Computed values

Task: estimate the r2SCAN+D3(BJ)+SOC result for the P_Se defect (site 1 of 3) in trigonal ZnHg5S3Se3 (P3m1) (sublattice concentration 1/9) (remark: doubtful: it includes the strain energy of another functional's geometry).
Answer: ΔE_sub 1.2 eV

Task: estimate the r2SCAN result for cubic MgZnSc4Se8 (magnesium zinc scandium selenide) (F-43m).
Answer: formation energy from the elements -1.7 eV per atom

Task: estimate the r2SCAN result for the (10-10) facet of hexagonal Sr-La-In compound SrLaIn (P6_3/mmc) (9.7 Å thick layer).
Answer: surface energy σ 1.0 J/m^2

Task: estimate the MS0 result for the W_Nb defect in tetragonal Ti-Ta-Nb-Co compound TiTaNb2Co8 (P-4m2) (sublattice concentration 1/4).
Answer: average DOS within approximately ±0.4 eV of the Fermi level 0.870 states/eV per atom, electron spin polarization in an energy window around EF 29.58 % and largest local magnetic moment (spin contribution) 1.267 μ_B

Q: What does HSE06 give for the neutral V_Sn defect in monoclinic SnSi3C2Ge2 (C2) (pure-element reservoirs, 32-atom supercell) (remark: doubtful: it includes the strain energy of another functional's geometry)?
A: The formation enthalpy is 2.7 eV.

Q: What does PET-OMat-S+D3(BJ) (machine-learned potential) give for the (110) facet of zinc-blende indium phosphide (14.5 Å thick layer)?
A: The surface energy σ is 0.8 J/m^2.
As measured, it has a surface energy of 0.86 J/m² ((110) face, fracture surface energy).

Q: What does LAK give for Pb substituting for Sn in HfSnPtS6 (P3m1) (1 in 4)?
A: The calculated maximum bandgap in the neighbourhood of the Fermi energy is 0.529 eV and the calculated E_gap (HOMO-LUMO) is 0.529 eV.

Q: What does BEEF-vdW give for cubic Mn4Rh3AuSb4 (manganese rhodium gold antimonide) (P-43m)?
A: The alloy formation enthalpy from the F-43m parent compounds MnRhSb and MnAuSb is -20.1 meV atom⁻¹.